amorphous HfO2 with 6.7 OH/nm², reaction O-H* + HfCp2Me2 → O-Hf(C5H5)Me2* + CpH (HfCp2Me2 = bis(cyclopentadienyl)dimethylhafnium) at a full inhibitor layer of butanethiol (bound by BuSH + OH* → C4H9S* + H2O; 3.3 per nm²), lateral cell area: 1.19 nm²; optB88-vdW//r2SCAN+rVV10 (remark: not checked against measurements; a surface atom is drawn up, over an unknown barrier; an unconfirmed saddle; one patch of a glass that a learned potential made); transition-state energy relative to the separated reactants 1.73 eV; activation barrier relative to the adsorbed state 2.66 eV; ΔE_TS, inhibited minus uninhibited surface, each at its best site 1.82 eV
zero-bias junction of w-AlN(0001) with Co-terminated CoAl(001) on both sides, t_FE = 8 cation layers, CoAl (CsCl type) strained to match the FE, single domain, abrupt metal/FE interfaces; RPBE on r2SCAN+rVV10 geometries (remark: not checked against measurements); internal electric field along the film normal (positive along the polarization) -3.0 MV/cm
α-cristobalite SiO2(101) with 4.9 single silanols per nm², reaction O-H* + AlMe2(OiPr) → O-AlMe(OiPr)* + CH4 (first ligand exchange), 1.63 nm² cell; transition-state theory on RPBE//r2SCAN+rVV10 (remark: r2SCAN+rVV10 missed its lab check on barriers); log10 of the rate constant in s⁻¹ from the adsorbed state at 100 °C 6.9; log10 of the rate constant in s⁻¹ from the adsorbed state at 200 °C 8.3; log10 of the rate constant in s⁻¹ from the adsorbed state at 300 °C 9.3; log10 of the rate constant in s⁻¹ from the adsorbed state at 400 °C 9.9
gaseous Zn(OSiMe3)⁻, singlet, anion of: (trimethylsiloxo)zinc; ωB97X-D3(BJ); d(Zn–O) 2.029 Å
an intermediate of the gas-phase ligand exchange Ti(N(CH3)2)3Cp + BH3 → TiH(N(CH3)2)2Cp + BH2N(CH3)2, singlet, with both the old and the new bonds; ωB97M-V//ωB97X-D3(BJ) (remark: not checked against measurements); ΔH_298 with respect to the isolated reactants -162.9 kJ/mol
hexagonal AlN [#186], magnesium on an aluminum site at an I2-type (0001) stacking fault, in the q = -1 charge state; r²SCAN; Bader charge of Mg at the site nearest the fault plane 1.69 e; nearest-neighbor distance of Mg on the site nearest the fault plane 2.027 Å; Q_Bader(Mg), far from the fault 1.69 e; nearest-neighbor distance of Mg far from the fault 2.022 Å
wurtzite GaN [P63mc], vacancy of Ga, charge -2, spin 1/2, about Cs symmetry, nucleus: Ga with 4 N at 1.92 to 1.96 Å, 1.92 Å from the atom with the most spin, mean of 2 alike; DD-PBE0 on HSE06 geometries (remark: the isotropic part lacks core polarization); Fermi contact term for ⁶⁹Ga -97.3 MHz; dipolar hyperfine coupling T(⁶⁹Ga) (A∥ = A_iso + 2T) 0.99 MHz
zinc and zirconium co-doped zinc blende AlN, 12.5 at.% Zn and 12.5 at.% Zr on the cation sublattice, σ = 0, single SQS configuration, Al36Zn6Zr6N48; HSE06 on r2SCAN+rVV10 geometries (remark: not checked against measurements); VBO vs. wurtzite phase, anion-site alignment -0.30 eV; lowest unoccupied level relative to that of the wurtzite phase, aligned at the anions -0.11 eV
one added water molecule (whole or as two hydroxyls) in amorphous InGaZnO4 of low density (4.75 g/cm³), Fermi level at the conduction band minimum, against water vapour; HISS (remark: a learned potential made the glass; not checked against measurements, and a related check on crystals missed; without dispersion); standard deviation over sites beside voids of the formation energy (charge 0, as two hydroxyls) 0.49 eV; standard deviation over sites beside voids of the formation energy (charge 0, as a whole molecule) 0.23 eV
La7Ir3 [P63mc], r2SCAN structure; HSE06 + Boltzmann transport with a constant mean free path (remark: the same calculation in r2SCAN missed its lab check); n_H(295 K) from the magnitude of the mean Hall coefficient 0.796 ×10²² cm⁻³; Hall mobility per nm of mean free path at 295 K 2.69 cm²/(V s)
amorphous Al2O3 with 7.2 OH/nm², 1,3-diisopropylimidazol-2-ylidene adsorbed, supercell area 2.22 nm², p_gas = 10 Pa; transition-state theory on optB88-vdW//r2SCAN+rVV10 (remark: not checked against measurements; one patch of a glass that a learned potential made; the slab has a lower form); common logarithm of the fraction of sites occupied by the intact molecule at equilibrium at 250 °C, disregarding reactions 0.0
reaction Ni(Cp)* → Ni(cyclo[CCHCHCHCH])* + H* on Si-terminated NiSi2(111); harmonic transition-state theory on rev-vdW-DF2 (remark: this method missed its lab check on barriers); log10 of the forward rate constant in s⁻¹ at 200 °C -4.5; log10 of the forward rate constant in s⁻¹ at 300 °C -1.4; log10 of the forward rate constant in s⁻¹ at 400 °C 0.8; log10 k_b (s⁻¹ per site, unit coverages) at 300 °C -0.7
bare RuAl(110), N atom (bonded to 2 C and Ti, and to Ru of the surface; one of 2 alike) of intact adsorbed Ti(NMe2)4, coverage 1.00 per nm²; r2SCAN ΔSCF on r2SCAN+rVV10 geometries (remark: not checked against measurements); Fermi-referenced N 1s BE plus the adsorbate-free surface's work function, minus the 1s BE of nitrogen bonded to 2 C and Ti in gas-phase TDMAT 0.41 eV; initial-state part of the N 1s shift (relative to N bonded to 2 C and Ti in gaseous Ti(NMe2)4, after adding the adsorbate-free surface's work function) 2.53 eV; final-state (screening) part of the N 1s shift (relative to N bonded to 2 C and Ti in gaseous Ti(NMe2)4, after adding the adsorbate-free surface's work function) -2.12 eV
gas-phase reaction FeCp2 + HF → FeCpF + CpH; transition-state theory on CCSD(T)//PBE0-D3(BJ) (remark: not checked against measurements; a large T1 diagnostic; the products need a change of spin; the barrier from the reactants' complex may be much higher); log10 of the pseudo-first-order rate constant in s⁻¹ at 100 Pa of co-reactant and 200 °C -20.4; log10 of the pseudo-first-order rate constant in s⁻¹ at 100 Pa of co-reactant and 300 °C -16.0; log10 of the pseudo-first-order rate constant in s⁻¹ at 100 Pa of co-reactant and 400 °C -12.8
the gas-phase ion-pair formation e⁻ + CoF3 → CoF2⁺ + F⁻ + e⁻; B2GP-PLYP-D3(BJ)//ωB97X-D3(BJ) (remark: not checked against measurements); thermochemical onset at 0 K 10.76 eV
freestanding Hf0.5Zr0.5O2 membrane with (010) faces and 4 cation layers, derived from the monoclinic P21/c polymorph, plane-by-plane Hf/Zr ordering, uncovered surfaces; r2SCAN+rVV10 (remark: not checked against measurements; the film left that phase as it relaxed, and what it became depends on the search); cation layer 1 effective coordination number (layers numbered from the surface, mean of top and bottom) 5.2; cation layer 2 effective coordination number (layers numbered from the surface, mean of top and bottom) 6.3
D022 Al3Hf, TiAl3 prototype, Pearson symbol tI8; HSE (remark: not checked against measurements); a-axis ρ₀λ figure of merit in the constant-mean-free-path approximation 14.9 ×10⁻¹⁶ Ω m²; resistivity–mean free path product for transport along c, constant-λ approximation 16.3 ×10⁻¹⁶ Ω m²; direction-averaged ρ₀λ product (constant mean free path approximation) 15.3 ×10⁻¹⁶ Ω m²
CH2C* → CHC* + H* on Ru(0001); rev-vdW-DF2 (remark: this method missed its lab check); E_a from the adsorbed reactant 0.81 eV
a-Si3N4 surface bearing 4.3 NH2 groups and 4.3 NH groups per nm², reaction N-H* + Ru(EtCp)(NC4H4) → N-Ru(EtCp)* + pyrrole (Ru(EtCp)(NC4H4) = (ethylcyclopentadienyl)(pyrrolyl)ruthenium), lateral cell area: 1.16 nm²; ωB97M-V//r2SCAN+rVV10 (remark: r2SCAN+rVV10 missed its lab check on barriers; its edge-sharing tetrahedra may be unusually reactive; one patch of a glass that a learned potential made; the slab has a lower form); activation barrier relative to the adsorbed state 1.55 eV; transition-state energy relative to the separated reactants 0.49 eV
H2 on I/Ir(111) at an I precoverage of 6.8 atoms/nm², simulation cell of 1.03 nm² in the surface plane; rev-vdW-DF2 (remark: an adsorbed state may be short-lived); length of the H–H bond in the adsorbed state 0.75 Å
amorphous In-Ga-Zn-O (In:Ga:Zn = 1:3:6), O atom (bonded to 1 In and 3 Zn; 3.21 Å from the defect) at an O vacancy (charge 0; the missing O was bonded to 4 Zn; nearest metals Zn at 1.6 Å, Zn at 1.7 Å, Zn at 1.8 Å, Zn at 1.9 Å and Zn at 2.7 Å); r²SCAN (remark: such values missed their lab check; a learned potential made the glass); NQCC C_Q for ¹⁷O 2.59 MHz; quadrupole asymmetry parameter η 0.38
wurtzite Al0.75Sc0.25N with Y on 4.17% of the cation sites, stress-free, one quasi-random Al34Sc12Y2N48 cell; r2SCAN+rVV10; average Bader charge of Al 2.49 e; average Bader charge of Sc 1.88 e; average Bader charge of Y 1.97 e; average Bader charge of N -2.32 e
amorphous GaZnO_x (Ga/Zn = 2/1), Zn atom (bonded to 4 O; 3.93 Å from the defect) at an O vacancy holding one H (charge +1; as H on metal; the missing O was bonded to 3 Ga; nearest metals Ga at 1.8 Å, Ga at 2.0 Å, Ga at 2.3 Å, Zn at 3.2 Å and Ga at 3.3 Å); r²SCAN (remark: not checked against measurements; a learned potential made the glass; without the cell's charged background, about 0.2 eV higher per unit of positive charge; with the core hole its sign may differ); initial-state Zn 1s binding energy relative to the average for zinc in the defect-free film 0.22 eV; defect-induced initial-state shift in the Zn 1s binding energy of the same atom 0.31 eV
unimolecular gas-phase decomposition of AlH(AsH3) to AlH + AsH3; PBE0-D3(BJ)//ωB97X-D3(BJ) (remark: not checked against measurements; the neutral has a lower form); BDE(0 K) 0.28 eV